Computed values

Crystal & Space group & System & Method & Remark & Result \\
\hline
zinc-blende GaP & F$\bar{4}$3m & Zr$_\text{Ga}$ center, -1 charge state, spin-1, nearly tetrahedral (T$_{d}$) & HSE06 hybrid DFT & - & net spin on all the Ga atoms 0.37 electrons; net spin on all the P atoms 0.49 electrons; net spin on all the Zr atoms 1.14 electrons \\
wurtzite GaN & P63mc & In on Ga's site next to Mn on Ga's site, charge -1, spin 5/2, about Cs symmetry & r2SCAN on HSE06 geometries & - & net spin on all the Ga atoms 0.13 electrons; net spin on all the In atoms 0.01 electrons; net spin on all the Mn atoms 4.47 electrons; net spin on all the N atoms 0.40 electrons \\
monoclinic Ga$_{2}$O$_{3}$ & - & Ga$_\text{i}$-N$_\text{O}$, defect charge +1, S = 1/2, O position (3 × Ga, d$_{avg}$ = 1.87 Å), ~Cs point symmetry & r2SCAN on HSE06 geometries & this charge is never the stable one & net spin on all the Ga atoms 0.49 electrons; net spin on all the N atoms 0.00 electrons; net spin on all the O atoms 0.51 electrons \\